Computed values

According to DFT (PBEsol), ZrNbN2 in P63mc has an incompressibility of 289 GPa. According to PET-OMat-S (machine-learned potential), hexagonal Al3CuGe2Mg3 in P-62m has an incompressibility of 69 GPa. According to SevenNet-0 (machine-learned potential), orthorhombic Co2MoNi in Fmmm has an incompressibility of 237 GPa. According to PET-OMAD-S (machine-learned potential), Pd3Ag2S in P4132 has an incompressibility of 129 GPa. At the MACE-MPA-0 (machine-learned potential) level, tetragonal SScZr in P4/nmm shows an incompressibility of 86 GPa. According to PET-MAD-S 1.6 (machine-learned potential), PdAgZn2 in P4/mmm has an incompressibility of 99 GPa. At the PET-OMat-S (machine-learned potential) level, orthorhombic Fe2HfNi3 in Imm2 shows an incompressibility of 157 GPa. At the PET-MAD-S 1.6 (machine-learned potential) level, orthorhombic BC2W2 in Imm2 shows an incompressibility of 339 GPa. At the DFT (PBEsol) level, orthorhombic Ag3AuPd4Zn2 in Amm2 shows an incompressibility of 155 GPa. According to DFT (PBEsol), tetragonal C5Hf2NbTa2 in I4/mmm has an incompressibility of 301 GPa. According to HSE06 hybrid DFT, hexagonal GaSb2Ti3Zr3 in P-62m has an incompressibility of 127 GPa. At the DFT (PBEsol) level, tetragonal AlBa2Ge4Mg3 in P-4m2 shows an incompressibility of 50 GPa.